DFT results

Q: What does DFT-PBEsol give for MgPbSn₄SeS₅ (No. 6)?
A: The formation energy is -0.61 eV/atom.

Task: estimate the DFT-r2SCAN result for GaAl2BSb4 (P3m1).
Answer: formation energy 0.03 eV/atom

Task: estimate the DFT (LDA) result for Zr₃In intermetallic (No. 223).
Answer: formation energy -0.32 eV/atom

Q: What does RPA@PBEsol give for the yttrium cobalt phosphide YCo₂P₂ (No. 139) (remark: doubtful: it includes the strain energy of another functional's geometry)?
A: The formation energy is -0.98 eV/atom.

Task: estimate the rMS-RPBEl result for antiperovskite La3InN (Pm-3m) (remark: doubtful: it includes the strain energy of another functional's geometry).
Answer: formation energy -0.87 eV/atom

Q: What does DFT-HSE06 give for Ga2AlPAs2 (Imm2) (remark: doubtful: it includes the strain energy of another functional's geometry)?
A: The formation energy is -0.54 eV/atom.

Task: estimate the DFT-HSE06 result for Ba₂Pt₂RhAuB₄ (No. 21).
Answer: formation energy -0.27 eV/atom

Q: What does PET-OMat-S (machine-learned potential) give for the calcium lanthanum iron carbide Ca₃LaFe₄C₄ (No. 107)?
A: The formation energy is -0.16 eV/atom.

Q: What does DFT-PBEsol give for MgCuO2 (Cmme)?
A: The formation energy is -1.71 eV/atom.

Task: estimate the PET-OMat-S (machine-learned potential) result for Co₄Ni₂Al₃In₃ intermetallic (No. 139).
Answer: formation energy -0.19 eV/atom

Q: What does PET-OMat-S (machine-learned potential) give for CoPdAu2In (P3m1) (remark: not the ground state)?
A: The formation energy is 0.02 eV/atom.

Task: estimate the rev-vdW-DF2 result for Ti₄CN₂ (No. 139).
Answer: formation energy -1.49 eV/atom

Q: What does PET-OMat-S (machine-learned potential) give for Hf2CuRh (P4/mmm)?
A: The formation energy is -0.48 eV/atom.

Q: What does DFT-HSE06 give for Ca₂AsCl (No. 123)?
A: The formation energy is -1.75 eV/atom.

Q: What does r2SCAN+SOC give for Ge₃Sn₂SeTe₄ (No. 107)?
A: The formation energy is -0.08 eV/atom.

Q: What does DFT-HSE06 give for TiRhPdCu intermetallic (No. 47) (remark: doubtful: it includes the strain energy of another functional's geometry)?
A: The formation energy is -0.67 eV/atom.

Task: estimate the rev-vdW-DF2 result for Ca₂Pd₂In intermetallic (No. 71) (remark: doubtful: it includes the strain energy of another functional's geometry).
Answer: formation energy -0.68 eV/atom

Task: estimate the DFT (LDA) result for Pd7Te (Fm-3m) (remark: doubtful: it includes the strain energy of another functional's geometry).
Answer: formation energy -0.09 eV/atom

Task: estimate the DFT-HSE06 result for the iron nickel oxide FeNiO₃ (No. 148).
Answer: formation energy -1.30 eV/atom

Q: What does DFT-r2SCAN give for the titanium zirconium tin phosphide TiZrSn₂P₂ (No. 99)?
A: The formation energy is -0.42 eV/atom.

Task: estimate the DFT-r2SCAN result for Sr2CaIn3Bi6 (C2/m).
Answer: formation energy -0.47 eV/atom

Task: estimate the DFT (LDA) result for Hf2PtNiGe2 (R3m).
Answer: formation energy -0.90 eV/atom

Task: estimate the MS-PBEl result for the sodium lithium cesium sulfide NaLiCs₂S₂ (No. 12).
Answer: formation energy -1.00 eV/atom

Q: What does DFT-HSE06 give for cubic CaZrF6 (Fm-3m)?
A: The formation energy is -4.03 eV/atom.